At the DFT (r2SCAN) level, orthorhombic tridymite (silica) in C222$_1$ ([100] axis strained uniaxially by +1%) (remark: doubtful) shows a m$_h$* (harmonic average over directions) of 2.297 m_0.